Calculations on a Zn atom (bonded to 5 O; to 4 O without the defect; 2.77 Å from the defect) at interstitial H (charge +1; as a hydroxyl; nearest metals Ga at 2.5 Å, In at 2.6 Å, In at 2.6 Å, Zn at 2.8 Å and In at 2.9 Å) in amorphous In-Ga-Zn oxide (In:Ga:Zn = 2:1:1) with LAK on r2SCAN geometries (remark: such values missed their lab check; a learned potential made the glass) yield an electric quadrupole interaction constant C_Q(⁶⁷Zn) of -28.3 MHz.

With DFT-r2SCAN, we obtain for a Zn atom (bonded to 4 O; 3.62 Å from the defect) at interstitial H (charge -1; as a hydroxyl; nearest metals Ga at 2.2 Å, Zn at 2.3 Å, Ga at 2.7 Å, Ga at 2.7 Å and In at 3.0 Å) in amorphous InGaZnO4 (remark: such values missed their lab check; a learned potential made the glass; metals trap two of the electrons, and in HSE06 such forms are almost never as stable as charge +1) an electric quadrupole interaction constant C_Q(⁶⁷Zn) of 16.0 MHz and an asymmetry parameter η of the electric field gradient tensor of 0.63.

Calculations on a Zn atom (neighbours O at 1.88, 1.89 and 1.97 Å; nearest metal Zn at 2.95 Å; 2.38 Å from the defect) at an O vacancy (charge +2; the missing O was bonded to 1 In and 3 Zn; nearest metals In at 2.0 Å, Zn at 2.4 Å, Zn at 2.4 Å, Zn at 2.5 Å and Zn at 3.1 Å) in amorphous InGaZnO_x (In/Ga/Zn molar ratio 1/1/4) with DFT-r2SCAN (remark: such values missed their lab check; a learned potential made the glass) yield an electric quadrupole interaction constant C_Q(⁶⁷Zn) of 48.2 MHz and an asymmetry parameter η of the electric field gradient tensor of 0.59.

With HSE06 on r2SCAN geometries, we obtain for a Zn atom (bonded to 4 O; 3.35 Å from the defect) at an O vacancy (charge +2; the missing O was bonded to 1 In, 1 Ga and 2 Zn; nearest metals Zn at 1.8 Å, In at 2.3 Å, Zn at 2.5 Å, Zn at 3.0 Å and Ga at 3.1 Å) in amorphous In-Ga-Zn oxide (In:Ga:Zn = 1:1:2) (remark: such values missed their lab check; a learned potential made the glass; includes a lasting rearrangement of the glass) an electric quadrupole interaction constant C_Q(⁶⁷Zn) of 25.0 MHz.

Calculations on a Zn atom (bonded to 4 O at 1.96 to 2.00 Å) in amorphous Ga-Zn mixed oxide with a molar Ga-to-Zn ratio of 1:5 (quenched sample no. 1, free of defects) with DFT-r2SCAN (remark: such values missed their lab check; a learned potential made the glass) yield an electric quadrupole interaction constant C_Q(⁶⁷Zn) of 15.7 MHz and an asymmetry parameter η of the electric field gradient tensor of 0.29.

With DFT-r2SCAN, we obtain for a Zn atom (bonded to 4 O; 3.74 Å from the defect) at interstitial H (charge -1; as H on metal; nearest metals Zn at 1.6 Å, Zn at 1.8 Å, In at 2.2 Å, Zn at 2.6 Å and Zn at 3.4 Å) in amorphous In-Zn mixed oxide with a molar In-to-Zn ratio of 1:3 (remark: such values missed their lab check; a learned potential made the glass; usually not the lowest form at this charge; includes a lasting rearrangement of the glass) an electric quadrupole interaction constant C_Q(⁶⁷Zn) of 20.1 MHz and an asymmetry parameter η of the electric field gradient tensor of 0.73.

Calculations on a Zn atom (bonded to 4 O; 3.50 Å from the defect) at an O vacancy holding one H (charge +1; as H on metal; the missing O was bonded to 1 In, 1 Ga and 2 Zn; nearest metals Zn at 1.9 Å, In at 2.0 Å, Ga at 2.9 Å, Zn at 3.5 Å and Zn at 3.6 Å) in amorphous InGaZnO_x (In/Ga/Zn molar ratio 5/1/6) with HSE06 on r2SCAN geometries (remark: such values missed their lab check; a learned potential made the glass; includes a lasting rearrangement of the glass) yield an electric quadrupole interaction constant C_Q(⁶⁷Zn) of 26.6 MHz.

With LAK on r2SCAN geometries, we obtain for a Zn atom (bonded to 4 O; to 5 O without the defect; 2.43 Å from the defect) at an O vacancy (charge +2; the missing O was bonded to 3 In and 2 Zn; nearest metals Zn at 2.2 Å, In at 2.4 Å, In at 2.4 Å, Zn at 2.4 Å and In at 2.6 Å) in amorphous In-Zn mixed oxide with a molar In-to-Zn ratio of 1:2 (remark: such values missed their lab check; a learned potential made the glass) an electric quadrupole interaction constant C_Q(⁶⁷Zn) of 20.4 MHz.

With HSE06 on r2SCAN geometries, we obtain for a Zn atom (bonded to 5 O; 3.44 Å from the defect) at an O vacancy holding one H (charge -1; as H on metal; the missing O was bonded to 3 In and 1 Zn; nearest metals Zn at 1.8 Å, In at 1.8 Å, In at 2.2 Å, Zn at 2.9 Å and In at 3.2 Å) in amorphous In-Zn mixed oxide with a molar In-to-Zn ratio of 2:1 (remark: such values missed their lab check; a learned potential made the glass; it may ionize in a larger cell; metals trap two of the electrons, and in HSE06 such forms are almost never as stable as charge +1) an electric quadrupole interaction constant C_Q(⁶⁷Zn) of 14.7 MHz.

With DFT-r2SCAN, we obtain for a Zn atom (bonded to 4 O; 2.72 Å from the defect) at an O vacancy (charge +2; the missing O was bonded to 1 Ga and 3 Zn; nearest metals Zn at 2.2 Å, Ga at 2.5 Å, Zn at 2.6 Å, Zn at 2.7 Å and Zn at 3.4 Å) in amorphous In-Ga-Zn oxide (In:Ga:Zn = 1:3:6) (remark: such values missed their lab check; a learned potential made the glass; the sign means little, as η is near 1) an electric quadrupole interaction constant C_Q(⁶⁷Zn) of 16.0 MHz and an asymmetry parameter η of the electric field gradient tensor of 0.90.

Calculations on a Zn atom (neighbours O at 1.93, 2.00 and 2.01 Å; H at 1.69 and 2.09 Å; nearest metal Ga at 3.11 Å; 1.69 Å from the defect) at an O vacancy holding two H (charge 0; as two H on metals; the missing O was bonded to 2 Ga and 1 Zn; nearest metals Ga at 1.8 Å, Zn at 1.9 Å, Ga at 2.2 Å, Zn at 3.2 Å and Ga at 3.2 Å) in amorphous Ga-Zn mixed oxide with a molar Ga-to-Zn ratio of 1:1 with HSE06 on r2SCAN geometries (remark: such values missed their lab check; a learned potential made the glass) yield an electric quadrupole interaction constant C_Q(⁶⁷Zn) of -11.5 MHz and an asymmetry parameter η of the electric field gradient tensor of 0.22.

With HSE06 on r2SCAN geometries, we obtain for a Zn atom (bonded to 4 O; 2.43 Å from the defect) at interstitial H (charge -1; as a hydroxyl; nearest metals Zn at 2.4 Å, Zn at 2.4 Å, Zn at 2.6 Å, Zn at 2.8 Å and Zn at 2.9 Å) in amorphous In-Zn oxide (In:Zn = 1:5) (remark: such values missed their lab check; a learned potential made the glass; it may ionize in a larger cell; metals trap two of the electrons, and in HSE06 such forms are almost never as stable as charge +1; includes a lasting rearrangement of the glass) an electric quadrupole interaction constant C_Q(⁶⁷Zn) of 14.0 MHz.